rev-vdW-DF2 run on surface-hydroxylated α-Al2O3(0001) with bridge-bonded OH at an areal density of 15.3 nm⁻², band of the Si-Cl stretch of Cl bonded to Si (mixed with the motion of the slab's own bonds; one mode per cell) at the reacting site after the step O-H* + SiH2Cl2 → O-SiH2Cl* + HCl, slab model with a cell area of 1.4 nm² (remark: such values missed their lab check in r2SCAN+rVV10; the product may have lower forms; less sure, as it couples to atoms that were held) finished: harmonic normal-mode frequency = 472 cm^-1
RPBE at r²SCAN's lattice run on 4H-silicon carbide [#186], F_i, 4H polytype, charge -1, C3v symmetry, local vibrational mode: the 2nd highest of 2 found about its light atoms, mostly of atoms other than the defect's F, 2-fold degenerate, in a phonon gap (remark: its lab check passed, but had no case like this; further local modes may be missing) finished: mode frequency (harmonic) = 703 cm^-1
r²SCAN+rVV10 run on bare (110)-oriented Mo, band of the in-plane vibration of H bonded to three Mo (the lower in wavenumber of 2 such; one mode per cell) at the reacting site before the step F* + H* → HF (earlier: HF dissociates at a bond to H), slab model with a cell area of 1.1 nm² (remark: such values missed their lab check in r2SCAN+rVV10) finished: harmonic normal-mode frequency = 794 cm^-1, harmonic band position after H → D exchange = 562 cm^-1
r²SCAN+rVV10 run on alpha-cristobalite SiO2 (101) surface carrying 4.9 × 10¹⁴ single silanols/cm², band of the C-H stretch of CH bonded to two C (5 modes per cell) at the reacting site after the step O-H* + SiPh(OMe)3 → O-SiPh(OMe)2* + MeOH, slab model with a cell area of 1.6 nm² (remark: such values missed their lab check in r2SCAN+rVV10; the product may have lower forms) finished: intensity-weighted band center in the harmonic approximation = 3162 cm^-1, Morse estimate of the anharmonic vibrational wave number = 3036 cm^-1, harmonic band position after H → D exchange = 2338 cm^-1
r²SCAN+rVV10 run on bare Ge(001)-2×1, band of the twist of SiH2 bonded to Ge and Si (mixed with the rock of SiH3 bonded to Si; wag of SiH2 bonded to Ge and Si; one mode per cell) at the reacting site after the step Si2H6(g) → Si2H5* + H* (at neighbouring atoms of two dimers in one row (bare Ge and bare Ge)), slab model with a cell area of 2.6 nm² (remark: the product may have lower forms) finished: harmonic normal-mode frequency = 672 cm^-1, harmonic band position after H → D exchange = 491 cm^-1
PBEsol run on (001) facet of monoclinic HfO2 hydroxylated to 7.6 bridging OH sites per nm², band of the O-H stretch of hydrogen-bonded OH bonded to two Hf (2 modes per cell) at the reacting site before the step O-H* + SiMe3(NMe2) → O-SiMe3* + HNMe2, slab model with a cell area of 1.1 nm² (remark: such values missed their lab check in r2SCAN+rVV10) finished: intensity-weighted band center in the harmonic approximation = 3152 cm^-1
rev-vdW-DF2 run on otherwise H-saturated Si(110) surface, band of the bend of SiH bonded to Si (mixed with the bend of SiH bonded to three Si; one mode per cell) at the reacting site after the step SiH3* → SiH* + H2(g) (at two bonded surface atoms (Si-SiH3 and Si-H)), slab model with a cell area of 1.3 nm² (remark: the product may have lower forms) finished: harmonic normal-mode frequency = 601 cm^-1
RPBE at r²SCAN's lattice run on ordered Hf0.5Zr0.5O2 [#7], Al_Zr–H_i pair, polar orthorhombic phase, Hf and Zr in alternate (001) planes, charge 0, C1 symmetry, local vibrational mode: the 2nd highest of 2 found about its light atoms, a bend or wag of H across its bond to O (remark: further local modes may be missing) finished: mode frequency (harmonic) = 1093 cm^-1
rev-vdW-DF2 run on bare (111)-oriented Al, band of the Al-Cl stretch of Cl bonded to Al (one mode per cell) at the reacting site after the step MoOCl4 → MoOCl3* + Cl*, slab model with a cell area of 1.1 nm² (remark: such values missed their lab check in r2SCAN+rVV10; the product may have lower forms) finished: harmonic normal-mode frequency = 417 cm^-1
HSE06 at r²SCAN's lattice run on zinc-blende Si0.5Ge0.5, C_i, an ordered alloy, charge -1, Cs symmetry, local vibrational mode: the highest of 3 finished: vibrational wavenumber in the harmonic approximation using a cell with 64 sites and a single k point = 1045 cm^-1
PBEsol at r²SCAN's lattice run on IGZO (InGaZnO4) [#10], Al_Ga–V_O pair, Ga and Zn ordered in rows, charge +2, C1 symmetry, local vibrational mode: the 3rd highest of 4, mostly of atoms other than the defect's Al (remark: its lab check passed, but had no case like this; the structure may be metastable in r2SCAN; may lie within the host's longitudinal optical band) finished: mode frequency (harmonic) = 710 cm^-1
ωB97X-D3(BJ) run on gaseous TiOF⁺, singlet, cation of: fluorooxotitanium finished: harmonic frequency ω_1 (of 3 modes, lowest first) = 298 cm^-1, harmonic frequency ω_2 (of 3 modes, lowest first) = 836 cm^-1, harmonic frequency ω_3 (of 3 modes, lowest first) = 1207 cm^-1